Calculated properties

* rhombohedral cesium bromate (CsBrO3) (R3m, rhombohedral): DFT-r2SCAN volume 20 A^3/atom
* tetragonal Sn4Zn3IrBa2 (P-4m2, tetragonal): DFT-r2SCAN Ba 5d partial density of states at the Fermi level per eV per Ba atom 0.54, Ir 5d partial density of states at the Fermi level per eV per Ir atom 1.09, Zn 3d partial density of states at the Fermi level per eV per Zn atom 0.012, Sn 5s partial density of states at the Fermi level per eV per Sn atom 0.076, Sn 5p partial density of states at the Fermi level per eV per Sn atom 0.48